DFT results

r2SCAN+rVV10 predicts that a slab model of the orthorhombic Pbcn ZrO₂ (111) surface (free-standing, 3 cation layers) (pristine surface, indexed using lattice parameters 5.0, 5.6 and 5.2 Å) (remark: not checked against measurements; the Pbcn crystal isn't quite a minimum; it may have no barrier to the lower form; only metastable) has an average metal–oxygen bond distance for O bonded to 2 cations on the side with the higher vacuum level of 1.99 angstrom, a mean atoms-in-molecules (AIM) charge per O atom bonded to 2 cations at the face whose vacuum level lies higher of -1.26 e, an average metal–oxygen bond distance for O bonded to 3 cations on the side with the higher vacuum level of 2.13 angstrom and a mean atoms-in-molecules (AIM) charge per O atom bonded to 3 cations at the face whose vacuum level lies higher of -1.36 e.